{"compound": "rhombohedral CsBiS2", "space_group": "R-3m, #166", "method": "r²SCAN+rVV10 shifted to the HSE06 gap", "refractive index in the long-wavelength limit": 2.71, "high-frequency dielectric constant": 7.36, "refractive index at 589 nm": 3.01, "long-wavelength Δn": 0.203, "birefringence at a wavelength of 589 nm": 0.305, "E_onset (direct absorption, α = 1/μm) [eV]": 2.68}
{"compound": "monoclinic Ba2Mg2As3", "space_group": "C2/m, #12", "method": "r²SCAN+rVV10", "average Bader volume of Ba [Å^3]": 28.1, "average Bader volume of Mg [Å^3]": 7.3, "average Bader volume of As [Å^3]": 42.6}
{"compound": "triclinic KSbBrF3", "space_group": "P-1, #2", "method": "r2SCAN", "calculated Eg (direct) [eV]": 4.28, "calculated band gap including spin-orbit coupling [eV]": 4.04}
{"compound": "tetragonal SrMgPdSi2", "space_group": "I-4m2, #119", "method": "r2SCAN", "bulk modulus [GPa]": 80}
{"compound": "ThB4", "space_group": "P4/mbm", "method": "r2SCAN", "Vzz(Th) [×10²¹ V/m²]": 20.4, "thorium electric field gradient (EFG) asymmetry parameter": 0.60, "magnitude of the Th quadrupole coupling constant [MHz]": 1535, "maximum thorium nuclear quadrupole resonance (NQR) frequency [MHz]": 434}
{"compound": "MgHf2Ir3", "space_group": "P4/mmm", "method": "r2SCAN", "bulk modulus [GPa]": 176}
{"compound": "rhombohedral RbNi2S3", "space_group": "R-3m, #166", "method": "r²SCAN shifted to the HSE06 gap", "refractive index in the long-wavelength limit": 2.97, "high-frequency dielectric constant": 8.80, "refractive index at 589 nm": 3.04, "long-wavelength Δn": 0.898, "birefringence at a wavelength of 589 nm": 0.798, "E_onset (direct absorption, α = 1/μm) [eV]": 1.50}
{"compound": "trigonal Y2Mg3Ag4", "space_group": "P-3m1, #164", "method": "r2SCAN", "L* value": 80, "CIELAB a*": 8, "CIE b*": 10, "chroma (C*ab)": 13}